Within EAM (force field), an iron(111) slab [No. 225] (7.9 Å slab) is found to have a γ_surf of 2.16 J m-2. Experiment gives Fe (phase not stated) a mean surface energy of 1.915 J/m² (at high temperature, in vacuum or inert gas, zero creep).
a PtPdGeSi(010) slab [No. 11] (7.2 Å slab) was studied in DFT-PBEsol, where its γ_surf equals 1.50 J m-2.
Within DFT (LDA), a Sr2OS(11-20) slab [No. 166] (7.9 Å slab) is found to have a γ_surf of 0.95 J m-2.
Within DFT-PBEsol, the (010) surface of SiO2 [Cc] (4.4 Å film) is found to have a γ_surf of 0.57 J m-2. In the lab, SiO2 (amorphous) shows a mean surface energy of 0.259 J/m² (296 K, heat of solution).
a c-sodium thiophosphate(001) slab (17.3 Å slab) was studied in PET-OMat-S+D3(BJ) (machine-learned potential), where its γ_surf equals 0.48 J m-2.
Within DFT (LDA), an AgCuSn(001) slab [No. 139] (6.3 Å slab) (remark: doubtful: it includes the strain energy of another functional's geometry) is found to have a γ_surf of 0.62 J m-2.
Within SevenNet-l3i5 (machine-learned potential), a L21 TiCo2Sn(110) slab (6.5 Å slab) is found to have a γ_surf of 1.31 J m-2.
Within DFT-PBEsol, an YScAlN3(11-20) slab [No. 156] (6.4 Å slab) is found to have a γ_surf of 2.05 J m-2.
Within DFT-PBEsol, the (100) surface of PtPd [C2/m] (4.6 Å film) (remark: doubtful: it includes the strain energy of another functional's geometry) is found to have a γ_surf of 1.87 J m-2.
a cotunnite-type calcium hydride(010) slab [No. 62] (5.3 Å slab) was studied in PET-OMAD-S (machine-learned potential), where its γ_surf equals 0.77 J m-2.
Within DFT (LDA), the (100) surface of lautite (CuAsS) [Pnma] (11.3 Å film) (remark: doubtful: it includes the strain energy of another functional's geometry) is found to have a γ_surf of 0.67 J m-2.
an InGa4(100) slab [No. 125] (8.6 Å slab) was studied in DFT-PBEsol, where its γ_surf equals 0.63 J m-2.
a NaSc2AgO4(010) slab [No. 12] (4.8 Å slab) was studied in DFT-PBEsol, where its γ_surf equals 1.42 J m-2.
Within MACE-MPA-0 (machine-learned potential), a zinc germanium nitride(010) slab [No. 14] (9.6 Å slab) is found to have a γ_surf of 1.28 J m-2.
The (001) surface of Al4GeO8 [C2/m] (15.2 Å film) was studied in DFT (LDA) (remark: doubtful: it includes the strain energy of another functional's geometry), where its γ_surf equals 1.88 J m-2.
Within MEAM (force field), the (110) surface of AlN [Fm-3m] (12.9 Å film) is found to have a γ_surf of 2.70 J m-2.